With DFT (r2SCAN), we obtain for an isolated [001] wire in vacuum, 1.23 nm in diameter, of orthorhombic titanium disilicide (TiSi$_{2}$) (Cmcm, no. 63) (30 atoms per repeat, as Ti10Si20) a mean bond-length relaxation (d$_{relaxed}$ − d$_{ideal}$)/d$_{ideal}$ from the ideal cut of -0.7 % and a maximum wire width measured from nucleus to nucleus of 11.6 Å.